DFT results

Calculations on the (010) face of monoclinic TaNbNi2Al4 (Cm) (9.4-Å-thick slab) with rev-vdW-DF2 (remark: doubtful: it includes the strain energy of another functional's geometry) yield an E_surf of 2.0 J m-2.
With r2SCAN+SOC, we obtain for the (11-20) face of trigonal diyttrium carbide (P-3m1) (8.9-Å-thick slab) (remark: doubtful: it includes the strain energy of another functional's geometry) an E_surf of 1.3 J m-2.
With r2SCAN, we obtain for the (10-10) face of hexagonal Y3PtIn3Sn2 (P-62m) (13.0-Å-thick slab) an E_surf of 0.7 J m-2.
Calculations on the (010) face of monoclinic Pb2HgS2I2 (C2/m) (8.9-Å-thick slab) with PET-MAD-S 1.6+D3(BJ) (machine-learned potential) yield an E_surf of 0.3 J m-2.
With r2SCAN, we obtain for the (110) face of cubic ScPdNiGa (F-43m) (6.5-Å-thick slab) an E_surf of 1.4 J m-2.
With r2SCAN+D3(BJ)-ATM+SOC, we obtain for the (100) face of tetragonal LaRhAgGa2 (P4/nmm) (6.5-Å-thick slab) (remark: doubtful: it includes the strain energy of another functional's geometry) an E_surf of 1.4 J m-2.
With r2SCAN+SOC, we obtain for the (010) face of monoclinic Ca3Au9Sn2 (C2/m) (10.4-Å-thick slab) (remark: doubtful: it includes the strain energy of another functional's geometry) an E_surf of 0.9 J m-2.
Calculations on the (0001) face of hexagonal Ag3Te (P63/mmc) (7.1-Å-thick slab) with LDA (remark: doubtful: it includes the strain energy of another functional's geometry) yield an E_surf of 0.8 J m-2.
With Stillinger-Weber (force field), we obtain for the (010) face of orthorhombic HgZn4S3Se2 (Imm2) (7.9-Å-thick slab) an E_surf of 1.0 J m-2.
Calculations on the (10-10) face of trigonal Ru3CuAl2 (P-3m1) (10.9-Å-thick slab) with PET-OMat-S (machine-learned potential) yield an E_surf of 2.2 J m-2.
Calculations on the (010) face of monoclinic MgSiPAs (Cc) (4.1-Å-thick slab) with HISS (remark: doubtful: it includes the strain energy of another functional's geometry) yield an E_surf of 0.7 J m-2.
Calculations on the (110) face of monoclinic Ac2Cu2O5 (C2/m) (7.8-Å-thick slab) with HISS (remark: doubtful: it includes the strain energy of another functional's geometry) yield an E_surf of 0.6 J m-2.
With HSE06, we obtain for the (110) face of fergusonite lutetium niobate (C2/c) (9.3-Å-thick slab) an E_surf of 1.1 J m-2.
Calculations on the (010) surface of SrCaPdGa (Amm2) (10.9 Å film) with PBEsol yield an E_surf of 0.8 J m-2.
With PBEsol, we obtain for the (0001) face of hexagonal RhNi3 (P63/mmc) (8.2-Å-thick slab) an E_surf of 2.2 J m-2.
Calculations on the (11-20) face of trigonal Y3PS2 (P-3m1) (7.8-Å-thick slab) with PBEsol yield an E_surf of 1.4 J m-2.
With r2SCAN, we obtain for the (110) face of monoclinic Nb2Te (C2/m) (10.2-Å-thick slab) an E_surf of 1.3 J m-2.
With r2SCAN, we obtain for the (311) face of cubic Y3Al (Pm-3m) (8.5-Å-thick slab) an E_surf of 1.2 J m-2.
Calculations on the (001) face of orthorhombic RbAu2AsS4 (I222) (8.6-Å-thick slab) with vdW-DF-C09 (remark: doubtful: it includes the strain energy of another functional's geometry) yield an E_surf of 0.3 J m-2.
With PBEsol+D3(BJ), we obtain for the (010) face of monoclinic BaAs3 (P21/c) (15.7-Å-thick slab) (remark: doubtful: it includes the strain energy of another functional's geometry) an E_surf of 0.7 J m-2.
With r2SCAN, we obtain for the (010) surface of CoPdNi3 (Cm) (6.4 Å film) an E_surf of 2.1 J m-2.
With BEEF-vdW, we obtain for the (110) face of cubic AuSb (Fm-3m) (10.0-Å-thick slab) an E_surf of 0.6 J m-2.
With PET-OMat-S (machine-learned potential), we obtain for the (001) face of cubic BaNiSn (P213) (3.4-Å-thick slab) an E_surf of 0.7 J m-2.
With r2SCAN+SOC, we obtain for the (100) face of tetragonal Sr2Sb2Te (I4/mmm) (4.3-Å-thick slab) (remark: doubtful: it includes the strain energy of another functional's geometry) an E_surf of 0.3 J m-2.